DFT results

Task: estimate the HSE06 result for As at an interstitial site (Asᵢ) in HZO [P1̄] (an ordered alloy) (remark: a lower state may be missing; an unsure finite-size correction; the host's gap may be too narrow; this method missed its lab check).
Answer: transition level (3+/5+) above E_v 1.27 eV and transition level (3+/5+) below E_c 4.17 eV

Q: What does DD-RSH-CAM give for interstitial Fe in C [Fd-3m] (remark: a lower state may be missing; less sure for a partly filled d or f shell; a charge may not be stable; this method missed its lab check)?
A: The double donor level (+/2+) above E_v is 0.23 eV, the double donor level (+/2+) below E_c is 5.33 eV, the double acceptor level (2−/−) above E_v is 5.32 eV and the double acceptor level (2−/−) below E_c is 0.23 eV.